rev-vdW-DF2 run on Co(CH3C(O)CC(CH3)O)(acac)* → Co(acac)* + CH3C(O)CC(CH3)O* on the Co/Si-terminated CoSi2(110) surface, acac: acetylacetonate (remark: the barrier may be too low, as DFT didn't follow the whole path; the barrier may be far too high, as the path may not begin at the reactant's lowest pose) finished: TS Co···C distance (bond cleavage) = 2.62 angstrom, magnitude of the imaginary vibrational wavenumber at the saddle point, slab kept rigid = 25 cm^-1, net adsorbate charge at the transition state from Bader analysis = -2.99 e, ZPE difference between transition state and initial state = -0.02 eV
rev-vdW-DF2 run on Co(CH2CHCH2)(CO)3* → Co(CH2CHCH2)(CO)2* + CO* on CH2CHCH2-precovered (2.6 nm⁻²) Co/Si-terminated CoSi(100), slab area 1.56 × 10⁻¹⁴ cm² per cell (remark: the barrier may be too high, as the path starts above the reactants' lowest state) finished: TS Co···C distance (bond cleavage) = 2.84 angstrom, magnitude of the imaginary vibrational wavenumber at the saddle point, slab kept rigid = 197 cm^-1, net adsorbate charge at the transition state from Bader analysis = -1.27 e, ZPE difference between transition state and initial state = -0.05 eV